First-principles data

According to PBEsol, ZnSnO$_{3}$ (zinc metastannate) (space group No. 155) has a lattice constant a of 5.274 Å, a lattice constant c of 14.21 Å, a density of 6.757 g/cm³, a mean distance to the nearest neighbour of 2.030 Å and a shortest distance from Sn to another atom of 2.039 Å. At the PBE+D3(BJ) level, MgCl$_{2}$ (magnesium chloride) (space group No. 72) (remark: doubtful) shows a lattice constant b of 7.674 Å. According to PBEsol, Cu4InGe (space group P-6m2) has a calculated band gap of 0.00 eV. At the PBE level, KRbSeBr$_{6}$ (space group No. 129) shows a formation energy of -1.00 eV/atom. According to PBEsol, rutile iridium oxide has a formation energy of -0.89 eV/atom. In experiments on it, the formation enthalpy is -57.7 kcal/mol (TiO2 type, 298 K). At the LAK level, WC2 (space group P6222) shows a density of states within about 0.2 eV of the Fermi level of 0.301 states/eV per atom. At the PBEsol level, Ba$_{3}$HfSn$_{2}$O$_{9}$ (space group No. 123) shows an electron effective mass of 0.25 m_e. According to PET-OMat-S (machine-learned potential), HfTiO$_{4}$ (hafnium titanate) (space group No. 7) has a volume of 11.0 Å³/atom.